DFT results

* baddeleyite-type hafnium oxide, N–Cu complex (N<sub>O</sub>–Cu<sub>i</sub>), charge -1, spin 1/2, on the O site with 4 Hf at a mean 2.20 Å, about C1 symmetry, nucleus: O with 4 Hf at 2.11 to 2.29 Å, 2.87 Å from the atom with the most spin: HSE06 (remark: this charge is never the stable one) ¹⁷O A-tensor eigenvalue of smallest magnitude -8.45 MHz, intermediate-magnitude principal value of the ¹⁷O hyperfine tensor -8.62 MHz, oxygen-17 hyperfine interaction tensor eigenvalue farthest from zero -32.0 MHz, core-polarisation term of the isotropic ¹⁷O HFCC 5.78 MHz